Computed values

| Formula | Space group | Case | Functional | D(E) averaged from about 0.2 eV below to about 0.2 eV above EF [states/eV per atom] |
|---|---|---|---|---|
| Hf3Zr2N5 | Immm | (010) surface, 4.5 Å film | DFT-PBEsol | 0.420 |
| PdSi | #198 | (001) face, 7.3 Å thin film | optB88-vdW | 0.326 |